Computed values

Compound; System; Functional; Remark; Result
(3-aminopropyl)triethoxysilane adsorbed on α-cristobalite SiO2(101) with 2.4 OSiMe3 and 2.4 OH per nm²; coverage 0.61 per nm², intact; RPBE-D3//r2SCAN+rVV10; "not checked against measurements; one of several forms of this termination"; adsorption energy (negative if bound) -1.32 eV
bare C54-TiSi2(001); "reaction MoCl5 → MoCl4* + Cl* at a full inhibitor layer of butanal (bound by butanal → C4H7O* + H*; 3.8 per nm²), less one molecule per cell,, 1.57 nm² cell, gas at 10 Pa"; transition-state theory on optB88-vdW//r2SCAN+rVV10; "not checked against measurements; an unconfirmed saddle; other bonds change too; the inhibitors move aside, over an unknown barrier; the slab has a lower form; with estimated vibrations"; "log10 of the net rate per site in s⁻¹, ignoring competing reactions (250 °C) 4.1; log10 of the net rate per site in s⁻¹, ignoring competing reactions (400 °C) 4.1; log10 of the net rate per site in s⁻¹, ignoring competing reactions (550 °C) 4.0"